Computed values

Sr$_2$PdPt in R3m, #160 | vdW-DF-cx | near-Fermi-level density of states (DOS, window half-width ≈ 0.2 eV) 0.716 states/eV per atom | ⟨v$_F$⟩ 2.299 10⁵ m/s